Simulation summary

Crystal; Space group; System; Theory; Remark; Result
Tl4O4Cl2IBr; Fmm2; -; SOGGA11; doubtful; hole mass (harmonic mean over directions) 0.993 m_e
monoclinic Ga2Ge2O7; C2/m, monoclinic; -; SevenNet-l3i5 (machine-learned potential); -; formation energy -1.67 eV per atom
tetragonal Au4Cu2Ga; I4/mmm, tetragonal; -; r²SCAN+D3(BJ); -; density of states within about 0.2 eV of the Fermi level 0.277 states/eV per atom
ZrVGa; I4/mmm; on the lattice of ZrVSn; DFT (PBEsol); -; lowest optical phonon at the zone centre (negative if imaginary) 92.19 cm⁻¹